Calculated properties

Task: estimate the HSE06 result for Hf-site Al in HfZrO₄ (Cmmm) (remark: this charge state isn't settled).
Answer: Al–O nearest-neighbour bond length for charge -1 1.99 Å and Al off-site displacement, q = -1 0.01 Å

Q: What does HSE06 give for the Al interstitial in sinoite (Si₂ON₂)?
A: The Al–O nearest-neighbour bond length for charge +3 is 2.03 Å, the Al–O nearest-neighbour bond length for charge +2 is 2.01 Å, the Al–O nearest-neighbour bond length for charge +1 is 2.17 Å, the Al–O nearest-neighbour bond length for charge -2 is 1.73 Å and the Al–O nearest-neighbour bond length for charge -3 is 1.74 Å.